Computed values

We ran DFT (PBEsol) on rhombohedral Cd₃Cu₂P₁₀ (R3m) (-1% uniaxial strain along [1-100]) and found that its average Poisson strain is 0.264 %.